surface reaction AlH(CH₃)Br(a) → AlHBr(a) + CH₃(a) over Al-terminated TiAl(110) (γ phase) / harmonic transition-state theory on r²SCAN+rVV10//rev-vdW-DF2 (remark: the same calculation in rev-vdW-DF2 missed its lab check on barriers; the slab's lower magnetic state isn't used) / log10 of the forward rate coefficient in s⁻¹ at 200 °C: 8.0 / log10 of the forward rate coefficient in s⁻¹ at 300 °C: 8.8 / log10 of the forward rate coefficient in s⁻¹ at 400 °C: 9.3 / log10 of the backward rate constant in site⁻¹ s⁻¹ at 300 °C and unit coverages: 12.0 / log10 of the reactive uptake coefficient per gas-surface collision at T = 300 °C: 0.0